KAgAlF₅ (#47) by PBEsol → mean electron effective mass 0.65 m_e
W2Se3Te (P3m1), Bi substituting for W (next to 6 Se), 1 in 8 by PBE+D3(BJ) → lattice constant a 3.438 Å, lattice constant c 12.81 Å, mean distance from the doped site to its 6 nearest neighbours 2.769 Å, change in volume per atom 5.082 %
IrPtSi2 (Pmn21), (100) surface, 3.5 Å film by PET-OMat-S (machine-learned potential) → surface energy 1.35 J/m2
RbTi2CP (P4mm) by PET-OMat-S (machine-learned potential) → shear modulus (Hill average) 16.45 GPa, Young's modulus (Hill average) 44.32 GPa, elastic constant C11 108.8 GPa, elastic constant C12 71.13 GPa, elastic constant C13 13.38 GPa, elastic constant C33 63.99 GPa
samarium (#166) by WC → density of states within about 0.2 eV of the Fermi level 7.738 states/eV per atom, mean Fermi velocity 0.608 10⁵ m/s, spin polarisation near the Fermi level 84.88 %, largest spin moment on one atom 5.896 μB; vs observed: ordered moment = 0.1 μB (rhombohedral, for Sm)
AgInCuSn (#31), (100) face, film thickness 4.1 Å by PBEsol → mean distance to the nearest neighbour 2.605 Å, distance between the film's outermost nuclei 2.313 Å, shortest distance between two atoms 2.557 Å
Ge₉Sn₂Si (#8) by PET-OMAD-S (machine-learned potential) → formation energy 0.04 eV/atom
rutile TiO2 (P42/mnm) by LDA → calculated band gap 1.79 eV; vs observed: band gap = 3.1 eV (rutile, nominal reported gap)
GaAlN2 (R3m), Pb substituting for Ga, 1 in 7 by PBE → substitution energy 4.40 eV
γ′-Cu₃Al by EAM (force field) (remark: doubtful: it relaxed to a cell whose proportions differ from the given one's by over 8%) → volume 11.7 Å³/atom
MgZnF4 (Cmmm) by PBEsol → calculated band gap 4.67 eV
ordered W₀.₂₅Mo₀.₇₅Se₂ (#25), neutral antisite selenium on the molybdenum sublattice (Se_Mo) (site 1 of 3), 24-atom host supercell by r²SCAN+rVV10 → net spin moment of the cell 1.974 μB, largest spin moment on one atom 0.941 μB
MoVS₄ (#51) by LDA → formation energy -1.12 eV/atom
PdPtGe (P1), neutral Pt vacancy (site 1 of 3), 27-atom cell by r2SCAN → density of states within about 0.4 eV of the Fermi level 0.231 states/eV per atom
Ga₂CO (#156), (112̄0) face, film thickness 8.3 Å by WC (remark: doubtful) → work function 5.08 eV
ordered Hf₀.₅Ti₀.₅W₂ (#216), niobium substituting for tungsten (Nb_W), 25% Nb doping by RPBE → density of states within about 0.4 eV of the Fermi level 0.653 states/eV per atom